Computed values

## trigonal Ga6P5As (P3m1, #156), neutral P vacancy (VP) (site 2 of 5), 36-atom simulation cell
PBEsol results
theoretical gap between filled and empty levels: 0.000 eV

## trigonal ZnHgO2 (P3m1, #156), P dopant on an O site (PO) (4-fold site), 1/18 substitution
PBEsol results
theoretical gap between filled and empty levels: 0.000 eV
theoretical widest gap near the Fermi level: 0.267 eV

## trigonal Mo2SeTe3 (P3m1, #156), neutral Mo vacancy (VMo) (next to 6 Te), 24-atom simulation cell
LDA results
theoretical gap between filled and empty levels: 0.000 eV

## β-GaS (P63/mmc), Hg substituting for Ga, 25% Hg
PBEsol+D3(BJ) results
theoretical gap between filled and empty levels: 0.000 eV

## C54 Al2Ru, Zn dopant on an Al site (ZnAl), 1/16 substitution
PBEsol results
theoretical gap between filled and empty levels: 0.000 eV

## monoclinic Si4Ge3Sn (Cm, #8), neutral Ge antisite on the Sn site (GeSn), 32-atom simulation cell
PBE results
theoretical gap between filled and empty levels: 0.040 eV

## monoclinic Hg4CdTe5 (Cm, #8)
PBEsol results
theoretical gap between filled and empty levels: 0.000 eV

## trigonal In4TeSeS2 (P3m1, #156), (0001) biaxial strain ε∥ = -1.5%, ordered-cell indexing
PBE+D4 results
theoretical gap between filled and empty levels: 0.100 eV

## rhombohedral Al2AsSb (R3m, #160), neutral Al vacancy (VAl) (next to 1 As and 3 Sb), biaxially strained by +1.5% in the (0001) plane ({111} in cubic notation), cell of 52 atoms
LDA results
theoretical gap between filled and empty levels: 0.000 eV

## orthorhombic MoW3S8 (Pmm2, #25), neutral W vacancy (VW) (site 3 of 3), 24-atom simulation cell
HSE06 results
theoretical gap between filled and empty levels: 0.109 eV

## trigonal AlGa2As2Sb (P3m1, #156)
AM05 results
theoretical gap between filled and empty levels: 0.000 eV

## orthorhombic Zn2NiMnTe4 (Pmm2, #25), P dopant on a Te site (PTe) (next to 2 Mn and 2 Zn), biaxial ε∥ = +2% on (001) ≡ {001}_tet, 12.5% P
PBE results
remark: doubtful: the moment doesn't fit the electron count, so bands are partly filled on this k-mesh
theoretical gap between filled and empty levels: 0.000 eV

## RbSn2AsBr2 (P-6m2), Se substituting for Br, 1 in 8
SCAN results
remark: doubtful: the moment doesn't fit the electron count, so bands are partly filled on this k-mesh
theoretical gap between filled and empty levels: 0.000 eV

## trigonal In4Te2SeS (P3m1, #156), Br dopant on a Se site (BrSe), 1/4 substitution
LDA results
theoretical gap between filled and empty levels: 0.000 eV

## hexagonal GaIn2N3 (P63mc, #186), C dopant on a N site (CN) (next to 1 Ga and 3 In), x_C = 16.7%
HSE03 results
theoretical gap between filled and empty levels: 0.000 eV

## SnSiGe2 (P3m1), neutral Sn vacancy (site 3 of 3), 36-atom cell
HSE03 results
remark: doubtful: the moment doesn't fit the electron count, so bands are partly filled on this k-mesh
theoretical gap between filled and empty levels: 0.000 eV
net spin moment of the cell: 1.394 μB
largest spin moment on one atom: 0.186 μB